DFT results

## thermal ALD of Mo on Mo(110) using MoO2(acac)2 followed by Al(CH3)3, doses: 10 Pa for 2 s then 100 Pa for 10 s, with 5 s purges, acac: acetylacetonate
a mean-field microkinetic model on r2SCAN+rVV10//rev-vdW-DF2 (worse than guessing on published processes) results
remark: this model missed its lab check; the model has no sink for the precursor's carbon, so any that stays limits growth; saturation is unsure, as dense layers rebuild the surface; no growth of Mo, with solid Al2O3 favoured; that may be false, as this functional puts deposition too far uphill
net Mo growth per cycle (400 °C): 0.00 atoms/nm²